1. gas-phase reaction SiH3CH2CHCH2 → CH2CCH2 + SiH4: RPBE//PBE0-D3(BJ) (remark: not checked against measurements) reaction enthalpy at 298 K 123.2 kJ/mol